[r²SCAN+rVV10] TcO2F3 (P-1): bulk modulus B = 17 GPa
[r²SCAN+rVV10] CaAgScTe3 (C2/m): bulk modulus B = 49 GPa
[DFT-r2SCAN] Mg6Pd (Cmcm): bulk modulus B = 51 GPa
[DFT-r2SCAN] MgPd9Sn2 (P4/mmm): bulk modulus B = 158 GPa
[DFT-r2SCAN] ZrTa2Mo (Immm): bulk modulus B = 173 GPa
[r²SCAN+rVV10] C3H6BiI2NS2 (C2/c): bulk modulus B = 11 GPa
[DFT-r2SCAN] BaAg2CuF8 (I-4): bulk modulus B = 62 GPa
[DFT-r2SCAN] MnP-type tungsten phosphide: bulk modulus B = 230 GPa
[DFT-r2SCAN] Mg2Pt6B (P4/mmm): bulk modulus B = 197 GPa
[DFT-r2SCAN] NbW2MoB4 (Amm2): bulk modulus B = 328 GPa
[DFT-r2SCAN] LaRh4Ir2 (I4/mmm): bulk modulus B = 222 GPa
[DFT-r2SCAN] ZrIn2Ga (I4/mmm): bulk modulus B = 93 GPa